We ran r2SCAN+rVV10 on monoclinic Ra₃SnSi₃Se [C2/m] and found that its density is 5.87 g/cm^3, its energy relative to competing phases is 13 meV atom⁻¹ and its E_coh per atom is 4.09 eV per atom.
When Sr5Al5Ge [P-6m2] is calculated with r2SCAN+rVV10, the density is 3.52 g/cm^3, the energy relative to competing phases is 27 meV atom⁻¹, the E_coh per atom is 3.33 eV per atom and the Fermi-level density of states is 0.37 per eV per atom.
When orthorhombic Ba₁₂Ru₃O₁₇ [Immm] is calculated with r2SCAN, the density is 6.37 g/cm^3, the energy relative to competing phases is 17 meV atom⁻¹, the E_coh per atom is 5.32 eV per atom and the Fermi-level density of states is 0.08 per eV per atom.
We ran r2SCANh on Bi3ScTa12O36 [Pm] and found that its density is 8.72 g/cm^3 and its energy relative to competing phases is 31 meV atom⁻¹.
We ran r2SCAN+rVV10 on NiSnF8 [C2/m] and found that its density is 4.62 g/cm^3, its energy relative to competing phases is 44 meV atom⁻¹ and its E_coh per atom is 3.64 eV per atom.
We ran r2SCAN on orthorhombic CrMn₇Si₂B₃ [Pmmn] and found that its density is 6.31 g/cm^3, its energy relative to competing phases is 67 meV atom⁻¹, its E_coh per atom is 4.46 eV per atom and its Fermi-level density of states is 0.33 per eV per atom.
When LaNiSi [P213] is calculated with r2SCAN, the density is 6.21 g/cm^3, the energy relative to competing phases is -22 meV atom⁻¹, the E_coh per atom is 5.18 eV per atom and the Fermi-level density of states is 0.88 per eV per atom.
We ran r2SCAN on tetragonal Mg₃Pd₂ [P4/mbm] and found that its density is 5.42 g/cm^3, its energy relative to competing phases is 52 meV atom⁻¹, its E_coh per atom is 3.22 eV per atom and its Fermi-level density of states is 0.41 per eV per atom.
We ran r2SCAN+rVV10 on trigonal Sr₂Rh₂Zn [P3̄m1] and found that its density is 5.05 g/cm^3, its energy relative to competing phases is 72 meV atom⁻¹, its E_coh per atom is 3.72 eV per atom and its Fermi-level density of states is 0.68 per eV per atom.
When rhombohedral CsGaSe₃ [R3̄] is calculated with r2SCAN+rVV10, the density is 4.40 g/cm^3, the energy relative to competing phases is 59 meV atom⁻¹ and the E_coh per atom is 3.27 eV per atom.
Experiment gives ScVO4 (I41/amd) a density of 3600 kg/m³. We ran r2SCAN on zircon scandium vanadate and found that its density is 3.78 g/cm^3, its energy relative to competing phases is -55 meV atom⁻¹ and its E_coh per atom is 6.47 eV per atom.
When rhombohedral LiSbTeO₆ [R3] is calculated with r2SCAN, the density is 5.92 g/cm^3 and the E_coh per atom is 4.03 eV per atom.
When rhombohedral molybdenum(III) oxide (Mo₂O₃) [R3̄c] is calculated with r2SCAN+U, the density is 6.62 g/cm^3 and the energy relative to competing phases is -79 meV atom⁻¹.
We ran r2SCAN on ScSe [P63/mmc] and found that its density is 4.98 g/cm^3, its energy relative to competing phases is 26 meV atom⁻¹, its E_coh per atom is 5.09 eV per atom and its Fermi-level density of states is 0.58 per eV per atom.
We ran r2SCAN on hexagonal ZrZnPb [P6₃/mmc] and found that its density is 9.67 g/cm^3, its energy relative to competing phases is 274 meV atom⁻¹, its E_coh per atom is 3.36 eV per atom and its Fermi-level density of states is 0.96 per eV per atom.
We ran r2SCAN on rhombohedral Mg₂Pt₁₃Ag₅ [R3m] and found that its density is 16.59 g/cm^3, its energy relative to competing phases is 36 meV atom⁻¹, its E_coh per atom is 4.83 eV per atom and its Fermi-level density of states is 0.75 per eV per atom.